| Compound | Symmetry | Theory | Remark | Energy relative to the composition-weighted average of Ba3SrTa2O9 and Ba3SrNb2O9 in their P-3m1 forms [meV per atom] |
|---|---|---|---|---|
| Ba3SrTaNbO9 | P3m1 | DFT-r2SCAN | doubtful: the cell and its end members may not have kept one structure | -0.216 |